First-principles data

We ran BLYP on a P-for-N substitution (PN) (site 2 of 4) in Sc5Al3N8 (P2/m, No. 10) (on 1 of 16 sublattice sites) (remark: doubtful: it includes the strain energy of another functional's geometry) and found that its substitution energy E_sub is 4.11 eV.

We ran DFT (r2SCAN) on a S-for-As substitution (SAs) in Sr3AsSb (Pmmn, No. 59) (on 1 of 6 sublattice sites) and found that its substitution energy E_sub is -0.88 eV.

When a Li-for-Pd substitution (LiPd) (8-fold site) in Sr2CaPd3Sb4 (C222, No. 21) (on 1 of 9 sublattice sites) is calculated with hybrid DFT (HSE06), the substitution energy E_sub is -0.07 eV.

When a Sb-for-Ge substitution (SbGe) (site 1 of 3) in Ge3Si (Pmma, No. 51) (on 1 of 24 sublattice sites) is calculated with hybrid DFT (HSE06) (remark: doubtful), the substitution energy E_sub is 1.16 eV.